First-principles data

Task: estimate the r²SCAN result for a neutral vacant Cd site in Sn₉Cd₁₁Li₁₈SbHS₃₉ (space group P1) (μ_Cd at the Cd-rich limit).
Answer: defect formation energy 0.45 eV

Task: estimate the r2SCAN+rVV10 result for potassium zinc tin arsenide (K₂Zn₇Sn₂As₈) (space group P4₂/nmc).
Answer: magnetic moment 0.00 Bohr magnetons per atom